DFT results

At the DFT-PBEsol level, tetragonal aluminium monoxycarbide (I4̄2d, #122) shows a bulk modulus of 160 GPa.
At the PET-MAD-S 1.6 (machine-learned potential) level, cubic InCdF₃ (Pm3̄m, #221) shows a bulk modulus of 71 GPa.
According to DFT-PBEsol, monoclinic Ta₃Nb₃As₃SbP₂ (C2, #5) has a bulk modulus of 182 GPa.
At the DFT-HSE06 level, cubic Y₆InBiC₂ (Fm3̄m, #225) shows a bulk modulus of 83 GPa.
According to DFT-HSE06, orthorhombic Si₃N₂O₃ (Cmcm, #63) (remark: doubtful: it relaxed to a cell whose proportions differ from the given one's by over 8%) has a bulk modulus of 221 GPa.
At the DFT (LDA) level, trigonal NaLiNb₂S₄ (P3̄m1, #164) shows a bulk modulus of 91 GPa.
At the DFT-PBEsol level, monoclinic Sc₂SnSe₃S (Cm, #8) shows a bulk modulus of 49 GPa.
At the MACE-MPA-0 (machine-learned potential) level, cubic Y₃InN (Pm3̄m, #221) shows a bulk modulus of 84 GPa.
According to DFT-PBEsol, tetragonal AuGa₅Te₈ (P4̄2m, #111) has a bulk modulus of 35 GPa.
According to EAM (force field), orthorhombic Ta₄CuAg₂ (Cmmm, #65) has a bulk modulus of 152 GPa.
According to EAM (force field), tetragonal Ta₃Ni₂ (I4/mmm, #139) has a bulk modulus of 138 GPa.
At the DFT-r2SCAN level, alpha-quartz SiO2 (P3221) (at 3 GPa) shows a bulk modulus of 54 GPa. In the lab, SiO2 (quartz, P3121) at ambient pressure shows a bulk modulus of 36.5 GPa.
According to SevenNet-l3i5 (machine-learned potential), HfNb3CN3 (P3m1) has a bulk modulus of 300 GPa.
At the DFT-r2SCAN level, tetragonal Mn₂FeZn (P4/mmm, #123) (remark: doubtful: it relaxed to a cell whose proportions differ from the given one's by over 8%) shows a bulk modulus of 122 GPa.
At the DFT-PBEsol level, orthorhombic Zr₃Ru₆SnGe₂ (Immm, #71) shows a bulk modulus of 222 GPa.
According to PET-MAD-S 1.6+D3(BJ) (machine-learned potential), rhombohedral AsAt₃ (R3̄, #148) has a bulk modulus of 10 GPa.
At the rigid-ion Morse (force field) level, tetragonal C3A (I4/mmm, #139) shows a bulk modulus of 151 GPa.
At the DFT-PBEsol level, cubic PtAl₇ (Fm3̄m, #225) shows a bulk modulus of 113 GPa.
According to DFT-PBEsol, cubic Hf₂CrPd (Fm3̄m, #225) has a bulk modulus of 168 GPa.
At the DFT-PBEsol level, monoclinic CsTlSe (C2/m, #12) shows a bulk modulus of 16 GPa.
According to DFT-PBEsol, monoclinic Sr₂Sc₂O₅ (C2/m, #12) has a bulk modulus of 86 GPa.
At the DFT-PBEsol level, rhombohedral Cd₆HgS₆Se (R3m, #160) shows a bulk modulus of 60 GPa.
At the SevenNet-0 (machine-learned potential) level, orthorhombic Zr₃TaNi₂ (Fmm2, #42) shows a bulk modulus of 148 GPa.
According to DFT-PBEsol, Y3HfCu2 (P4/mmm) has a bulk modulus of 75 GPa.